Simulation summary

At the HSE06 hybrid DFT level, Ti8ZnSb2 (C2/m) (remark: doubtful: it includes the strain energy of another functional's geometry) shows a formation energy of -0.26 eV atom⁻¹.
At the HSE12 level, the point defect Au_Ni (site 7 of 9) in Mn2Fe2Co3Ni9 (Pmm2, orthorhombic) (11.1% Au) (remark: doubtful: the cell isn't fully relaxed) shows a DOS near EF (about ±0.4 eV) of 0.215 states/eV per atom, a spin polarization near the Fermi level of -10.20 %, a total magnetic moment per cell of 27.6 Bohr magnetons and a maximum atom-resolved spin moment of 4.188 Bohr magnetons.
At the AM05 level, AlB2 (P6/mmm, hexagonal) shows a DOS near EF (about ±0.4 eV) of 0.110 states/eV per atom.
At the SevenNet-l3i5 (machine-learned potential) level, Pt4Cu3 (I4/mmm, tetragonal) shows a bulk modulus B of 217 GPa.